Simulation summary

crystal	case	method	remark	final-state contribution to the Al 2p3/2 core-level shift relative to the substrate peak [eV]
(0001) surface of AlN with three fluorine atoms for every four outermost aluminum atoms	surface Al atom (bonded to 3 N, and to P of the adsorbate; 1.7 Å below the adsorbate-free surface's top heavy atom) beside intact adsorbed PH3, 1.00 nm⁻² coverage	r2SCAN ΔSCF on r2SCAN+rVV10 geometries	its lab check passed, but had no case like this; the slab has an unscreened polarization field; a bond of the surface opens	0.03